Simulation summary

Within RPBE, Ti$_{2}$Sn$_{3}$ [No. 64] (remark: +0.89 eV and +0.55 eV on other faces) is found to have a DFT-RPBE ΔΔE_ads(H − N) of 0.855 eV.
Within RPBE, ZnInGeAs$_{3}$ [No. 8] is found to have a DFT-RPBE ΔΔE_ads(H − N) of -1.49 eV.